Simulation summary

r2SCAN with semicore states run on amorphous In-Ga-Zn oxide (In:Ga:Zn = 2:2:1), O atom (bonded to 1 In and 2 Ga at 1.81 to 2.09 Å), defect-free, quenched sample 5 (remark: such values missed their lab check; a learned potential made the glass) finished: ¹⁷O quadrupole coupling C_Q (eQV_zz/h) = 3.74 MHz
ωB97M-V//ωB97X-D3(BJ) run on the gas-phase dissociative ionization e⁻ + SnCl3(NSi2H6) → SnCl3 + NSi2H6⁺ (rearranged) + 2 e⁻ (remark: not checked against measurements) finished: thermochemical reaction threshold ΔE(0 K) = 9.05 eV
PBE0-D3(BJ)//ωB97X-D3(BJ) run on gas-phase ion-pair formation e⁻ + i-C3F7OCH3 → CF3CF(O)CF3⁻ + CH3⁺ + e⁻, parent molecule: heptafluoroisopropyl methyl ether (remark: not checked against measurements) finished: thermochemical reaction threshold ΔE(0 K) = 9.41 eV
r2SCAN+rVV10 run on CO adsorbed on the clean MgO(100) surface, non-dissociative adsorption, θ = 0.71 nm⁻² finished: deformation energy of the substrate = 0.02 eV, adsorbate distortion energy = 0.00 eV, interaction term of the adsorption energy, with adsorbate and surface in their deformed geometries = -0.33 eV, non-local dispersion part of the adsorption energy = -0.10 eV, ZPE change on adsorption = 0.04 eV, ω_max of the adsorbate (harmonic) = 2176 1/cm
HSE06 ΔSCF on r2SCAN geometries run on amorphous In-Ga-Zn-O (In:Ga:Zn = 10:1:1), quenched structure 1, no defects (remark: such values missed their lab check; a learned potential made the glass) finished: avg. O 1s − In 3d BE separation shift (sample minus In2O3 crystal) = -0.06 eV, change in the mean core-level separation Eb(O 1s) − Eb(Ga 2p) compared with the β-Ga2O3 crystal = -0.48 eV, avg. O 1s − Zn 2p BE separation shift (sample minus ZnO crystal) = -0.49 eV
CCSD(T)//PBE0-D3(BJ) run on gas-phase reaction InCpCl2 → InCl2 + Cp (remark: not checked against measurements) finished: BDE_298 = 221.0 kJ/mol
transition-state theory on r2SCAN+rVV10 run on bare W(110) slab, reaction Hf(NMe2)4 → C8H23HfN4* + H* (by C-H scission; Hf(NMe2)4 = tetrakis(dimethylamido)hafnium) at a full inhibitor layer of benzaldehyde (bound by benzaldehyde → C7H5O* + ½ H2; 2.0 per nm²), less one molecule per cell,, 1.48 nm² periodic slab, gas held at 10 Pa (remark: not checked against measurements; with estimated vibrations) finished: log10 of net reaction events per site per second at 150 °C, disregarding competing reactions = 4.0, log10 of net reaction events per site per second at 250 °C, disregarding competing reactions = 4.1, log10 of net reaction events per site per second at 350 °C, disregarding competing reactions = 4.0
ωB97M-V//r2SCAN+rVV10 run on α-cristobalite SiO2(101) terminated by 4.9 non-geminal single silanol groups per nm², reaction O-H* + Hf(MeCp)2Me(OMe) → O-Hf(MeCp)2Me* + MeOH (first ligand exchange), in-plane supercell area 1.63 nm² (remark: r2SCAN+rVV10 missed its lab check on barriers) finished: barrier height referenced to the adsorbed state = 0.45 eV, transition state energy with respect to the isolated reactants = -0.73 eV, reverse barrier from the adsorbed products = 0.77 eV, energetic span of the reaction path, desorption included (largest rise from any state to a later one) = 0.69 eV
LAK with a full core hole on r2SCAN geometries run on InGaZnO4 in the amorphous phase, O atom (neighbours Ga at 1.81 Å (which has 4 O), Ga at 1.85 Å (4 O), Zn at 2.08 Å (4 O)), pristine structure from quench run 5, 1 eV line broadening, absolute energy scale set by the measured peak of ZnO (remark: not checked against measurements; a learned potential made the glass) finished: σ_abs at the only O K-edge peak = 1.34 Mb
rev-vdW-DF2 run on adsorbed NH2 on bare Cu(100), non-dissociative adsorption, θ = 0.99 nm⁻² (remark: the same calculation in r2SCAN+rVV10 missed its lab check) finished: energy of adsorption, negative when adsorption is favorable = -2.84 eV
r2SCAN ΔSCF on r2SCAN+rVV10 geometries run on bare (-111) surface of monoclinic ZrO2, N atom (bonded to 2 H and C, and to Zr of the surface; donating an H bond to O) of intact adsorbed aniline, coverage = 0.75/nm2 (remark: not checked against measurements) finished: N 1s core-level shift (CLS) referenced to N bonded to 2 H and C in a free aniline molecule = 0.00 eV, initial-state part of the N 1s shift (relative to N bonded to 2 H and C in gaseous aniline) = 1.42 eV, final-state (screening) part of the N 1s shift (relative to N bonded to 2 H and C in gaseous aniline) = -1.42 eV
r2SCAN run on zircon-type hafnium orthosilicate, diffusion of interstitial In, path: the lowest for long-range travel along one line, charge +3 (remark: not checked against measurements) finished: E_mig = 0.28 eV